{"formula": "LiNbO3-type lithium tantalate", "case": "(11-20) slab, 10.2 Å film", "xc": "DFT (LDA)", "IP [eV]": 7.24}
{"formula": "tetragonal HfSi4C5", "sg": "No. 82", "case": "neutral C vacancy (next to 4 Si), 40-atom cell, from the pure elements", "xc": "DFT (r2SCAN)", "formation enthalpy [eV]": 4.20}
{"formula": "orthorhombic Zn6Te2S3Se", "sg": "No. 25", "xc": "DFT (LDA)", "formation energy per atom [eV per atom]": -0.68}
{"formula": "trigonal CdSiNSb", "sg": "No. 156", "case": "(11-20) slab, 3.9 Å film", "xc": "DFT (LDA)", "remark": "doubtful: it includes the strain energy of another functional's geometry", "surface energy γ [J/m2]": 0.45}
{"formula": "CdCuS2", "sg": "P3m1", "xc": "DFT-PBEsol", "formation energy per atom [eV per atom]": -0.34}
{"formula": "trigonal stannic oxide (SnO2)", "sg": "No. 154", "case": "(0001) slab, 12.5 Å film", "xc": "HSE06@PBE", "theoretical lowest direct band-gap energy E_dir [eV]": 3.226, "observed": "bulk SnO2 (P42/mnm): band gap = 3.5 eV (approximate)"}
{"formula": "monoclinic InGa4Al3Sb6As2", "sg": "No. 6", "xc": "PET-OMat-S (machine-learned potential)", "bulk elastic modulus [GPa]": 48}
{"formula": "CaZn2AsSb", "sg": "P3m1", "xc": "MACE-MPA-0 (machine-learned potential)", "remark": "without LO-TO splitting", "highest Γ-point phonon frequency [cm⁻¹]": 175}
{"formula": "trigonal In2Ga2Al2Sb5As", "sg": "No. 156", "case": "far pair", "xc": "PW91", "remark": "doubtful: it includes the strain energy of another functional's geometry", "pair binding energy (negative = bound) [eV]": -0.191}
{"formula": "trigonal InGaSb2", "sg": "No. 156", "case": "(11-20) slab, 4.5 Å film", "xc": "DFT-PBEsol", "IP [eV]": 5.07}
{"formula": "trigonal GaAlSb2", "sg": "No. 156", "xc": "PBE+D3(BJ)", "volume per atom [Å³/atom]": 29.2}
{"formula": "monoclinic Na4ZrCO6", "sg": "No. 5", "case": "(100) slab, 4.7 Å film", "xc": "DFT (LDA)", "IP [eV]": 4.45}
{"formula": "hexagonal Ni2SSe", "sg": "No. 187", "xc": "PET-OMat-S (machine-learned potential)", "elastic stiffness constant C44 [GPa]": 7.85, "Hill-averaged Poisson ratio": 0.434}
{"formula": "cubic AuIn2", "sg": "No. 225", "case": "Ag substituting for Au, 25% Ag", "xc": "PW91", "density of states within about 0.4 eV of the Fermi energy [states/eV per atom]": 0.327}
{"formula": "B3N2P", "sg": "P3m1", "case": "(11-20) surface, 6.9 Å film", "xc": "DFT (r2SCAN)", "remark": "doubtful: it includes the strain energy of another functional's geometry", "surface energy γ [J/m2]": 0.51}
{"formula": "rhombohedral HfTiC2", "sg": "No. 166", "case": "(10-10) slab, 4.6 Å film", "xc": "DFT-PBE", "nearest-neighbor distance averaged over all atoms [Å]": 2.069, "film thickness (nucleus to nucleus) [Å]": 4.024, "shortest interatomic distance [Å]": 1.983}
{"formula": "tetragonal InGa3Al2N6", "sg": "No. 115", "case": "C substituting for N (site 3 of 3), 16.7% C", "xc": "DFT (LDA)", "remark": "doubtful", "net spin magnetisation per cell [Bohr magnetons]": 0.469, "maximum local spin moment [Bohr magnetons]": 0.253}
{"formula": "hexagonal silicon carbide (SiC)", "sg": "No. 186", "case": "under +3.6% of biaxial strain in the (0001) plane", "xc": "revPBE", "theoretical maximum gap around the Fermi energy [eV]": 1.944, "theoretical occupied-unoccupied gap [eV]": 1.944, "observed": "unstrained SiC (4H, P63mc): band gap = 3.23 eV (indirect)"}
{"formula": "tetragonal Nb3C2", "sg": "No. 127", "xc": "DFT (r2SCAN)", "volume per atom [Å³/atom]": 12.1}
{"formula": "tetragonal ScTiN2", "sg": "No. 123", "xc": "DFT-PBE", "remark": "doubtful", "mixing energy relative to ScN and TiN in the Fm-3m structure [meV/atom]": 27.59}
{"formula": "rhombohedral BiNbC2", "sg": "No. 160", "xc": "PET-OMat-S+D3(BJ) (machine-learned potential)", "volume per atom [Å³/atom]": 18.2}
{"formula": "tetragonal Pd2Ni3", "sg": "No. 139", "xc": "MEAM (force field)", "lowest zone-centre optic mode frequency (negative when imaginary) [cm⁻¹]": 93.59}
{"formula": "trigonal CrAsBr", "sg": "No. 156", "case": "freestanding sheet, 1 layer", "xc": "rev-vdW-DF2", "formation energy per atom [eV per atom]": -0.13}
{"formula": "tetragonal PbSnO2", "sg": "No. 119", "xc": "rVV10", "formation energy per atom [eV per atom]": -1.35}
{"formula": "rhombohedral VTaC2", "sg": "No. 166", "xc": "MACE-MPA-0 (machine-learned potential)", "volume per atom [Å³/atom]": 10.1}
{"formula": "orthorhombic Fe4Ni", "sg": "No. 69", "case": "(010) slab, 3.9 Å film", "xc": "DFT-PBEsol", "workfunction [eV]": 4.91}
{"formula": "trigonal Ba2Sr3Ta2Nb2O15", "sg": "No. 156", "xc": "DFT-PBEsol", "electron effective mass [mₑ]": 0.76}
{"formula": "monoclinic SnPbGe2Se4", "sg": "No. 6", "case": "Cl substituting for Se (site 4 of 4), under +2.25% of biaxial strain in the (001) plane (on the ordered crystal's own axes), 6.25% Cl", "xc": "rVV10", "cell parameter a [Å]": 4.625, "unit-cell edge length b [Å]": 4.242, "c [Å]": 11.41, "⟨d_NN⟩ (dopant site, 3-fold coordination) [Å]": 2.946, "ΔV_atom/V_atom [%]": -0.761}
{"formula": "monoclinic zirconium titanate (ZrTiO4)", "sg": "No. 12", "case": "(001) slab, 14.5 Å film", "xc": "DFT (r2SCAN)", "E_vac − E_CBM [eV]": 3.83}
{"formula": "cubic MnZn3S4", "sg": "No. 221", "xc": "DFT (LDA)", "bulk elastic modulus [GPa]": 100}
{"formula": "SnCd2F6", "sg": "I4/mmm", "case": "(100) surface, 4.0 Å film", "xc": "SevenNet-l3i5 (machine-learned potential)", "surface energy γ [J/m2]": 0.25}
{"formula": "Ge3Sb6SeS2Te9", "case": "freestanding sheet", "xc": "DFT (LDA)", "remark": "doubtful: it includes the strain energy of another functional's geometry", "formation energy per atom [eV per atom]": -0.13}